DFT results

Within r2SCAN+rVV10, polar orthorhombic (Pca21) HfO2 with In on 6.25% of the cation sites and compensating vacancies on 1.56% of the O sites ((111) film at -2% biaxial strain, one quasi-random Hf30In2O63 cell) is found to have a volume per cation site of 32.58 Å³, a mean polar displacement of the anions from their fluorite sites of 0.276 Å and a mean in-plane stress (positive if tensile) of -8.2 GPa.

F at the asymmetric 104° grain boundary (2 -3 5)/(-1 0 -1) in MnP-type NiSi (lowest arrangement found, 3.16 solute atoms per nm²) was studied in RPBE (remark: not checked against measurements; the solute changed the boundary's structure; may depend on the cell's size), where its segregation energy from its most stable site in bulk NiSi (negative if bound) (mean per solute atom) equals -3.08 eV.